| compound | space group | measured | theory | magnetization M [μB/atom] |
|---|---|---|---|---|
| YCr2Fe10 | Immm | YCr2Fe10 (ThMn12 type, I4/mmm): saturation moment per atom 1.31 μB (average per 3d transition metal atom) | DFT (r2SCAN) | 1.8 |
| TiTaMoMn | No. 216 | - | DFT (r2SCAN) | 0.0 |
| Co4RhIr3 | No. 12 | - | DFT (r2SCAN) | 0.0 |
| Ni8P | No. 139 | - | DFT (r2SCAN) | 0.4 |
| ScZr2Co | No. 99 | - | DFT (r2SCAN) | 0.2 |
| Cs2MgV3F12 | No. 12 | - | r²SCAN+U | 0.4 |
| Na2PbVBr6 | No. 146 | - | r²SCAN+U+rVV10 | 0.3 |
| Na2NpI6 | R-3 | - | r²SCAN+rVV10 | 0.0 |
| Sr2Ca6Pt | No. 225 | - | DFT (r2SCAN) | 0.1 |
| Y2NiFeO6 | No. 14 | - | r²SCAN+U | 0.6 |
| Li2CuP4O12 | P-1 | - | r²SCAN+U | 0.1 |
| W2Co9Ni | No. 123 | - | DFT (r2SCAN) | 0.0 |